DFT results

Task: estimate the r²SCAN+SOC result for CaGa4 (space group C2/m) (remark: doubtful: it includes the strain energy of another functional's geometry).
Answer: formation enthalpy -0.42 eV per atom

Task: estimate the DFT-PBEsol result for InZnHf<sub>4</sub>C<sub>2</sub> (space group P-6m2).
Answer: formation enthalpy -0.67 eV per atom

Task: estimate the PET-OMAD-S (machine-learned potential) result for PdZn<sub>3</sub>Ir<sub>4</sub>La<sub>4</sub> (space group P2/m).
Answer: formation enthalpy -0.69 eV per atom

Q: What does DFT-HSE06 give for LaO<sub>2</sub> (space group Amm2)?
A: The formation enthalpy is -2.92 eV per atom.